First-principles data

PBE gives MnFe7 (P2/m) (+1% biaxial strain in the (001) plane) a magnetic moment of 2.03 μB/atom.

WC predicts that ReFe3N (Pm-3m) has a density of states within about 0.2 eV of the Fermi level of 1.393 states/eV per atom, a spin polarisation near the Fermi level of 48.17 % and a largest spin moment on one atom of 1.368 μB.

revPBE gives a two-dimensional structure of BiCl3 (uniaxially strained in-plane by +1.6%, normal to a shortest lattice vector) an ionization potential of 7.74 eV.

PBEsol predicts that SnSiO4 (C2) (uniaxially strained by +1.5% along [010], zero transverse strain) (remark: doubtful) has a hole mass (harmonic mean over directions) of 6.914 m_e.

PBE gives TiPtNi2Si4 (Pm) a density of states within about 0.2 eV of the Fermi level of 0.499 states/eV per atom.

PBEsol gives rutile MnF2 (P42/mnm) ((001)-plane biaxial strain: +1.2%) (remark: not the ground state) a strain normal to the (001) plane of -1.131 %.

As measured, unstrained SiC (4H, P63mc) has a band gap of 3.26 eV (below 5 K). HSE06@PBE predicts that 4H-SiC ((0001)-plane biaxial strain: +4.5%) has a calculated band gap of 2.76 eV.

SevenNet-0+D3(BJ) (machine-learned potential) gives Al4As3Sb (Cm) a volume of 24.1 Å³/atom.

LDA gives PbGeAs2 (R3m) (remark: without LO-TO splitting) a highest zone-center phonon of 299 cm-1.

Stillinger-Weber (force field) predicts that Cd6S5Se (P-4m2) has an elastic constant C44 of 44.45 GPa, a Poisson's ratio (Hill average) of 0.229, a longitudinal speed of sound in a polycrystal of 4.744 km/s, a transverse speed of sound in a polycrystal of 2.814 km/s and an elastic Debye temperature of 316.1 K.

PET-OMat-S (machine-learned potential) predicts that Na2LiAg2F5 (Imm2) (at 6 GPa) has a volume of 12.2 Å³/atom.

Experiment gives unstrained HfO2 (phase not stated) a smallest direct gap of 5.9 eV. HSE06 gives HfO2 (P42/mnm) (in the WO2 lattice) a calculated smallest direct gap of 3.679 eV.

HSE06@PBE gives Mg4SeTe3 (P3m1) (+1% biaxial strain in the (0001) plane, other dimensions held) a calculated band gap of 2.67 eV.

PBEsol gives Sc4AlGaN6 (C2/m) (+2.4% biaxial strain in the (001) plane, other dimensions held) (remark: without LO-TO splitting) a highest zone-center phonon of 623 cm-1.

PBE gives SnSi4C5 (P3m1) a bulk modulus of 188 GPa.

MACE-MPA-0 (machine-learned potential) gives HfW3Se8 (P1) a bulk modulus of 75 GPa.

PBEsol predicts that CdHgBe2S4 (P3m1) (-1.5% uniaxial strain along [0001]) (remark: without LO-TO splitting) has a highest zone-center phonon of 622 cm-1.

PBE gives Ni3In (Pm-3m) a volume of 13.1 Å³/atom.

PBEsol predicts that In4GaAs2Sb3 (Cm) has a formation energy of -0.12 eV/atom.

PET-MAD-S 1.6 (machine-learned potential) gives CuGaSTe (R3m) (under uniaxial strain of +1% in the [0001] direction) a volume of 23.0 Å³/atom.

r²SCAN+rVV10 predicts that TiPtS4 (C2/m) has an electron effective mass of 0.44 m_e.

Experimentally, SiO2 (quartz, P3121) at ambient pressure has a band gap of 9.0 eV (approximate). GW (G0W0@PBE) predicts that quartz (SiO2) (P3121) (10 GPa) has a calculated band gap of 9.26 eV.

PBEsol predicts that GeSiO4 (P2) has a formation energy of -2.25 eV/atom.

mBJ gives GaScO3 (R3c) an electron effective mass of 0.68 m_e.

PBE gives LaAlNb2O8 (C2) (remark: doubtful: it includes the strain energy of another functional's geometry) a formation energy of -2.77 eV/atom.

PET-OMat-S (machine-learned potential) predicts that AuCu6 (R-3m) (under uniaxial strain of -1.5% in the [0001] direction) has a volume of 12.9 Å³/atom.

LDA (VWN) gives CoCu (P-6m2) ((10-10)-plane biaxial strain: +0.75%) a magnetic moment of 0.76 μB/atom.

PBE+D3(BJ) predicts that B3AlN3As (P3m1) has a density of states within about 0.4 eV of the Fermi level of 0.099 states/eV per atom.

r2SCAN predicts that In2O3 (C2/m) ((100)-plane biaxial strain: +1%) has a longest distance from In to its first shell of neighbours of 2.336 Å and a strain normal to the (100) plane of -0.903 %.

PBE gives CoZnTe2 (P3m1) (-0.75% biaxial strain in the (11-20) plane) a mean Fermi velocity of 3.118 10⁵ m/s, a largest spin moment on one atom of 1.681 μB, an energy relative to the unstrained cell of 0.834 meV/atom and a mean in-plane stress, positive in tension of -0.565 GPa.

PBE predicts that ZrSiC2 (Cm) (remark: doubtful: it includes the strain energy of another functional's geometry) has a formation energy of -0.04 eV/atom.

PBE predicts that CsMgF3 (Pm-3m) has a calculated band gap of 6.58 eV.